When Zn-site Ba (Ba_Zn) in ordered ZnSe0.25S0.75 (#215) (alloy with an ordered atomic arrangement) is calculated with r²SCAN with HSE06 band edges (remark: a further charge may be stable), the maximum stable charge state is 1 e and the lower limit of the stable charge states is 0.00 e.

When Ti-site Mo (Mo_Ti) in anatase (TiO2) is calculated with DD-RSH-CAM (remark: a further charge may be stable), the maximum stable charge state is 2 e.

When interstitial Ru in MgZnSe2 (P-4m2) (an ordered alloy) is calculated with hybrid DFT (HSE06) (remark: a lower state may be missing; this method missed its lab check), the maximum stable charge state is 2 e and the lower limit of the stable charge states is 0.00 e.

We ran DD-RSH-CAM on As-site Ca (Ca_As) in monoclinic As2Te3 (4i Wyckoff site, 3 Te neighbours, mean distance 2.67 Å) (remark: this method missed its lab check) and found that its maximum stable charge state is 0.00 e and its lower limit of the stable charge states is -1 e.

We ran DD-RSH-CAM on the Mn interstitial (Mn_i) in alpha-Ga2O3 (remark: a lower state may be missing; a charge may not be stable; the carriers may be the host's own; a further charge may be stable; this method missed its lab check) and found that its maximum stable charge state is 7 e.

We ran DD-RSH-CAM on the Mn interstitial (Mn_i) in ordered Hf0.5Zr0.5O2 (#65) (remark: a lower state may be missing; the carriers may be the host's own; a charge may not be stable; this method missed its lab check) and found that its maximum stable charge state is 5 e.

When the Li interstitial (Li_i) in rhombohedral Sb2Te3 (#166) is calculated with DD-RSH-CAM (remark: a lower state may be missing; this method missed its lab check), the maximum stable charge state is 1 e and the lower limit of the stable charge states is 0.00 e.

We ran DD-RSH-CAM on Pb on Al's site in zinc-blende AlP (F-43m) (remark: a lower state may be missing; a further charge may be stable; this method missed its lab check) and found that its maximum stable charge state is 1 e.

When K on In's site in In3AlAs4 (P-43m) (an ordered alloy) is calculated with r²SCAN+rVV10 with HSE06 band edges (remark: a further charge may be stable), the maximum stable charge state is 0.00 e and the lower limit of the stable charge states is -2 e.

When C-site Au (Au_C) in Si2CN4 (#41) is calculated with DD-RSH-CAM, the maximum stable charge state is 1 e and the lower limit of the stable charge states is -3 e.

When In-site Be (Be_In) in ordered In0.25Al0.75As (#215) (alloy with an ordered atomic arrangement) is calculated with r²SCAN with HSE06 band edges (remark: this method missed its lab check), the maximum stable charge state is 0.00 e and the lower limit of the stable charge states is -1 e.

When Pb-site Hf (Hf_Pb) in B1 PbSe is calculated with hybrid DFT (HSE06) (remark: a further charge may be stable; this method missed its lab check), the maximum stable charge state is 2 e and the lower limit of the stable charge states is 0.00 e.

We ran r²SCAN with HSE06 band edges on the Cu interstitial (Cu_i) in rutile GeO2 (remark: a lower state may be missing) and found that its maximum stable charge state is 3 e and its lower limit of the stable charge states is 0.00 e.

When Pb on Dy's site in Dy2O3 (Ia-3) (on the 8a site with 6 O neighbours at a mean 2.28 Å) is calculated with DD-RSH-CAM (remark: this method missed its lab check), the maximum stable charge state is 1 e.

We ran hybrid DFT (HSE06) on the Cu interstitial (Cu_i) in ordered Ga0.75Al0.25P (#215) (alloy with an ordered atomic arrangement) (remark: a lower state may be missing; this method missed its lab check) and found that its maximum stable charge state is 1 e and its lower limit of the stable charge states is 0.00 e.

When Te-site N (N_Te) in rhombohedral Bi2Te3 (at the 6c lattice site, which has 3 bismuth and 2 tellurium atoms as neighbours (mean distance 3.36 Å)) is calculated with hybrid DFT (HSE06) (remark: this method missed its lab check), the maximum stable charge state is 0.00 e and the lower limit of the stable charge states is -1 e.

We ran DD-RSH-CAM on a Bi-for-Al substitution in zinc-blende aluminium antimonide (remark: a charge may not be stable) and found that its maximum stable charge state is 2 e.

We ran hybrid DFT (HSE06) on As-site K (K_As) in As2Se3 (#12) (4i Wyckoff site, 3 Se neighbours, mean distance 2.47 Å) (remark: a further charge may be stable; this method missed its lab check) and found that its maximum stable charge state is 0.00 e and its lower limit of the stable charge states is -2 e.

When Sb-site Er (Er_Sb) in stibnite Sb2S3 (at the 4c position, 5 × S at ⟨d⟩ = 2.70 Å) is calculated with hybrid DFT (HSE06) (remark: a lower state may be missing; a further charge may be stable), the maximum stable charge state is 2 e and the lower limit of the stable charge states is -2 e.

When the K interstitial (K_i) in ordered AlSb0.5As0.5 (#115) (alloy with an ordered atomic arrangement) is calculated with DD-RSH-CAM (remark: a lower state may be missing; this method missed its lab check), the maximum stable charge state is 1 e and the lower limit of the stable charge states is 0.00 e.

When Zn-site Nb (Nb_Zn) in cubic ZnS is calculated with hybrid DFT (HSE06) (remark: a charge may not be stable), the maximum stable charge state is 3 e.

When Ti-site Au (Au_Ti) in Pb2ZrTiO6 (lead zirconium titanium oxide) (#160) is calculated with DD-RSH-CAM (remark: a further charge may be stable), the maximum stable charge state is 1 e and the lower limit of the stable charge states is -3 e.

When Pd on Y's site in YAG (Y3Al5O12) (Ia-3d) is calculated with r²SCAN with HSE06 band edges (remark: the carriers may be the host's own; a charge may not be stable), the maximum stable charge state is 2 e and the lower limit of the stable charge states is -3 e.

We ran r²SCAN with HSE06 band edges on P-site Br (Br_P) in 3C-GaP and found that its maximum stable charge state is 2 e and its lower limit of the stable charge states is 0.00 e.

We ran hybrid DFT (HSE06) on F substituting for Te in free-standing monolayer GaTe and found that its highest stable charge state is 1 e and its lower limit of the stable charge-state range is -1 e.

When Ga-site Sb (Sb_Ga) in luzonite-type Ga0.75Al0.25As (alloy with an ordered atomic arrangement) is calculated with DD-RSH-CAM, the maximum stable charge state is 2 e.

When the Si interstitial (Si_i) in α-SnO is calculated with r²SCAN+rVV10 with HSE06 band edges (remark: a lower state may be missing; this method missed its lab check), the maximum stable charge state is 2 e.

We ran r²SCAN with HSE06 band edges on Au on Ga's site in GaAl7N8 (Cm) (an ordered alloy) (remark: a charge may not be stable) and found that its maximum stable charge state is 2 e.

We ran r²SCAN+rVV10 with HSE06 band edges on Cd-site Ag (Ag_Cd) in ordered Mg0.75Cd0.25Te (#215) (alloy with an ordered atomic arrangement) (remark: a further charge may be stable; this method missed its lab check) and found that its maximum stable charge state is 0.00 e and its lower limit of the stable charge states is -1 e.

We ran r²SCAN with HSE06 band edges on La-site P (P_La) in rhombohedral perovskite LaAlO3 (remark: a further charge may be stable) and found that its maximum stable charge state is 2 e and its lower limit of the stable charge states is 0.00 e.

We ran hybrid DFT (HSE06) on an Au-for-Ce substitution in fluorite cerium(IV) oxide (remark: a further charge may be stable) and found that its maximum stable charge state is 1 e.

We ran DD-RSH-CAM on Al-site Na (Na_Al) in ordered Ga0.25Al0.75P (#215) (alloy with an ordered atomic arrangement) (remark: a charge may not be stable) and found that its maximum stable charge state is 3 e.